Simulation summary

Q: What does r2SCAN meta-GGA give for the Σ49 (853)[-111] symmetric tilt grain boundary in fcc Al (remark: not checked against measurements)?
A: The work of decohesion to relaxed, pristine free surfaces is 1.52 J/m2 and the work of separation of the perfect crystal along the grain boundary planes is 2.20 J/m2.

Q: What does r2SCAN meta-GGA give for the Σ7 (321)[-111] symmetric tilt grain boundary in bcc Nb (remark: not checked against measurements)?
A: The work of decohesion to relaxed, pristine free surfaces is 3.87 J/m2 and the work of separation of the perfect crystal along the grain boundary planes is 4.88 J/m2.